Calculated properties

compound & space group & system & theory & remark & result \\
\hline
hydroxylated monoclinic HfO$_{2}$($\bar{1}$11) (2.3 terminal OH and 2.3 bridging OH per nm²) with adsorbed BF$_{3}$ & - & molecular adsorbate, areal density 0.76 nm⁻² & ωB97M-V//r²SCAN+rVV10 & not checked against measurements & E$_{ad}$ (negative values indicate attraction to the surface) -2.09 eV \\
Al$_{2}$Sr$_{3}$Ge$_{2}$ & Immm, #71 & r²SCAN geometry, a < b < c setting & r²SCAN + Boltzmann transport with a constant mean free path & this method missed its lab check; so anisotropic that a polycrystal's value can lie far from the mean & apparent carrier density 1/(e·abs(⟨R$_{H}$⟩)) at 295 K 2.96 ×10²² cm⁻³; 295 K Hall mobility per nm of MFP 0.476 cm²/(V s) \\
non-crystalline In–Ga–Zn oxide with [In]:[Ga]:[Zn] = 2:3:1 & - & Zn atom (bonded to 5 O at 1.97 to 2.28 Å), quenched structure 1, no defects & LAK on r²SCAN geometries & such values missed their lab check; a learned potential made the glass; the sign means little, as η is near 1 & ⁶⁷Zn quadrupolar coupling constant C_Q -17.0 MHz \\
P in place of one Si atom in the top plane of the Si-terminated PtSi(011) surface & - & axes b < a < c & r²SCAN+rVV10 on rescaled rev-vdW-DF2 geometries & the same calculation in rev-vdW-DF2 missed its lab check on pure metals & formation energy of substitutional P at the Si site relative to PH$_{3}$(g) − 3/2 H$_{2}$(g) and Si(s) -0.21 eV; segregation energy ΔE$_{seg}$ referenced to a like site 5.1 Å beneath the surface (negative values favour this site) -1.10 eV \\
fcc aluminum (111) surface beneath a thin melt-quenched layer of TiN & - & overlayer of 43 atoms/nm², configurational average (n = 2), 111 Å² surface supercell & r²SCAN & not checked against measurements; a learned potential made the layer; so thin a layer can crystallize, which makes the result depend on the cell & fraction of reflected electrons with conserved in-plane wavevector 0.19; fraction of electron reflection that is interband 0.11 \\
reaction Ir(MeCp)(chd)(g) + 9/2 H2(g) → Ir(s) + 6 C2H4(g) & - & chd: 1,3-cyclohexadiene & r²SCAN+rVV10//rev-vdW-DF2 & this method missed its lab check, putting depositions too far uphill & ΔE$_{el}$ for the reaction 0.50 eV; reaction Gibbs energy at 200 °C with all gaseous species at partial pressures of 1 bar -0.35 eV; reaction Gibbs energy at 300 °C with all gaseous species at partial pressures of 1 bar -0.63 eV; reaction Gibbs energy at 400 °C with all gaseous species at partial pressures of 1 bar -0.89 eV \\
O at an interstitial site near the interface between (001)-oriented bixbyite In$_{2}$O$_{3}$ and an amorphous Al$_{2}$O$_{3}$ overlayer & - & 1.9 Å from interface 2 in a-Al$_{2}$O$_{3}$, coordinated by 2 Al and 1 In in the +2 charge state and by 4 Al in the -2 charge state & HSE & one site in one model; the glass itself may hold the carrier; the defect moves or rebonds away from this site; this method missed its lab check & 0/-2 transition level above the VBM of bixbyite In$_{2}$O$_{3}$ 2.44 eV; transition level below conduction band of bixbyite In2O3 (0/-2) 0.16 eV; 0/-2 trap level above the valence band edge of amorphous Al$_{2}$O$_{3}$ 2.05 eV; E$_{C}$ − E$_{t}$ (0/-2, a-Al$_{2}$O$_{3}$) 3.39 eV \\
bixbyite yttrium oxide & - & silicon–vacancy defect pair (SiY–VO), most favourable atomic arrangement for each defect charge & r²SCAN & not checked against measurements & relaxation volume of the defect with charge +2, electron chemical potential at the VBM -12.8 Å^3; V$_{rel}$ (q = +2, E$_{F}$ = CBM) -4.1 Å^3 \\
clean (110) surface of RuAl & - & surface Ru atom (bonded to H, 6 Al and 4 Ru; 0.1 Å above the adsorbate-free surface's top heavy atom) beside reacted AlHMe2 (split into C2H6Al (on Ru) and H (on Ru)), 1.00 nm⁻² coverage & r²SCAN on r²SCAN+rVV10 geometries & other products may be lower & ground-state QTAIM charge of Ru -1.60 e; Bader atomic charge q(Ru) in the core-hole final state, hole charge counted -1.47 e \\
a-MgSiO$_{3}$ & - & reaction Si-O + HF → Si-F + H-O of one molecule with one Si-O bond, scission of one typical 1.7 Å bond, first shell of attacked Si: 4 O, of departing O: 2 Si + 1 Mg, O-centered angles involving this bond 110° and 111° & r²SCAN+rVV10 & this method missed its lab check on reaction energies; a learned potential made the glass; other bonds change too; the search is unsure in glasses with a metal; the search may have missed a lower form & ΔG$_{rxn}$ (25 °C, each gas at 1 bar) -0.46 eV; ΔG$_{rxn}$ (400 °C, each gas at 1 bar) 0.11 eV; ΔG$_{rxn}$ (900 °C, each gas at 1 bar) 0.84 eV \\
cubic indium phosphide & F$\bar{4}$3m, #216 & tellurium replacing phosphorus (TeP), q = +1, defect density 1×10²⁰ cm⁻³, without phonon-carrier scattering & HSE06 (partly with r²SCAN force constants) + T-matrix and Boltzmann transport & the same calculation in r2SCAN missed its lab check on dopants that give free carriers; the defect's scattering is probably a little low & reduction in lattice thermal conductivity at 300 K 61 %; 300 K thermal resistivity rise due to defects 22 m K/kW \\
amorphous ternary oxide containing gallium and zinc in a mole ratio of 1 to 5 & - & Ga atom (neighbours O at 1.85, 1.86 and 1.92 Å; nearest metal Ga at 3.12 Å; 1.73 Å from the defect) with the most spin in its sphere at an O vacancy (charge +1; the missing O was bonded to 1 Ga and 2 Zn; nearest metals Ga at 1.7 Å, Zn at 1.9 Å, Zn at 2.3 Å, Zn at 3.3 Å and Zn at 3.6 Å) & LAK on r²SCAN geometries & not checked against measurements; a learned potential made the glass; the structure isn't a minimum in HSE06; the isotropic part lacks core polarization; this form is never the stable one in HSE06 & Ga-69 isotropic HFCC 1770 MHz; smallest-magnitude ⁶⁹Ga A-tensor principal value 1699 MHz; ⁶⁹Ga hyperfine coupling A$_{yy}$ (intermediate-magnitude principal value) 1700 MHz; ⁶⁹Ga hyperfine principal value (largest in magnitude) 1912 MHz \\